transition-state theory on optB88-vdW//r²SCAN+rVV10 (no better than guessing on published processes) gives the initial uptake of bis(ethylcyclopentadienyl)ruthenium after the inhibitor butylamine (100 Pa; a full layer wherever it stays) on uncovered Ru(0001) vs. NH2/NH-terminated amorphous Si3N4 (4.3 and 4.3 per nm² respectively) (precursor at 10 Pa) (remark: r2SCAN+rVV10 missed its lab check on sticking probabilities; first steps on ideal surfaces, not a film's selectivity; one patch of a glass that a learned potential made; the limits are for a further step that takes 1 s or no time; the slab has a lower form; this approach missed its lab check on selectivity; uptake on Ru(0001) is rough; uptake on Si3N4 is rough) a lower bound on the orders of magnitude by which uptake is faster on Ru(0001) than on Si3N4 at 150 °C of -6.0 and an upper limit of log10 of the uptake rate on Ru(0001) over that on Si3N4 at 150 °C of 13.0.